First-principles data

formula, symmetry, case, method, remark, result
MnHfSb2, #164, "(10-10) face, film 6.9 angstroms in thickness", BLYP, -, calculated energy band gap 0.00 eV
Ni2CuAl4, #160, "(11-20) face, film 5.5 angstroms in thickness", HSE, doubtful: it includes the strain energy of another functional's geometry, E_surf 1.42 J/m^2
LiAg3ZrSe4, #215, -, TM, -, average volume per atom 25.2 A^3/atom
Zr4Bi2Sb, I-42d, "Cd substituting for Sb, 1 in 4", r²SCAN, -, average DOS within approximately ±0.4 eV of the Fermi level 0.693 states/eV per atom
In3Ga3P4Sb2, #8, -, MS-PBEl, doubtful: it includes the strain energy of another functional's geometry, alloy formation enthalpy from the Cm parent compounds Ga3P2Sb and In3P2Sb 8.465 meV/atom
Ta2V3Ni, R-3m, "neutral Ta vacancy, 24-atom cell", HSE, -, average DOS within approximately ±0.4 eV of the Fermi level 0.755 states/eV per atom
BaSrSiO4, #11, "neutral vacancy on the Ba sublattice (VBa), relative to the pure elements, supercell of 28 atoms", r2SCAN+D4, -, formation energy 9.97 eV
HfTaCN, #166, -, r²SCAN, -, a-axis length 3.184 Å; c lattice constant 31.18 Å; theoretical density 14.03 g/cc; ⟨dNN⟩ 2.237 Å; min. internuclear distance 2.220 Å
Mg14GaSn, #187, "neutral N at an interstitial site (N_i), supercell size: 32 atoms", GGA-PBEsol, -, average DOS within approximately ±0.4 eV of the Fermi level 0.406 states/eV per atom
Bi2O2Se, C2/c, "(100) surface, 16.5 Å film", vdW-DF2, -, EA 3.11 eV
Al4ZrSiO10, #38, -, r²SCAN, -, E_f -3.21 eV/atom
Ba2EuTaO6, #87, "F-for-O substitution (FO) (6-fold site), 1 of 18 replaced", r²SCAN, -, spin polarization around the Fermi energy 100 %; net spin magnetic moment per cell 19 Bohr magnetons
ZrO2, Pca21, "Cu substituting for Zr, 1 in 8", r2SCAN+rVV10, doubtful: it includes the strain energy of another functional's geometry, ΔE_sub 11.93 eV
Co5Pt7, #8, "Ni-for-Co substitution (NiCo) (site 4 of 5), 1 of 15 replaced", HSE, -, average DOS within approximately ±0.4 eV of the Fermi level 0.348 states/eV per atom; spin polarization around the Fermi energy -14.28 %; net spin magnetic moment per cell 38 Bohr magnetons; largest on-site spin moment 2.442 Bohr magnetons
westerveldite (iron monoarsenide), -, "(001) face, film 5.9 angstroms in thickness", PBEsol+SOC, not the ground state, net spin moment 0.73 Bohr magnetons per atom
Fe2Co, #139, "Ni-for-Co substitution (NiCo), 1 of 9 replaced", r²SCAN, -, a-axis length 2.831 Å; c lattice constant 8.652 Å; ⟨d⟩ from the doped site to its 8 NNs 2.465 Å; relative change in volume per atom 0.224 %